Calculated properties

According to PBEsol, a (001) slab of orthorhombic In$_{2}$Se (indium(I) selenide) (space group Cmcm) (9.0 Å thick film) has a computed band gap of 0.0 eV.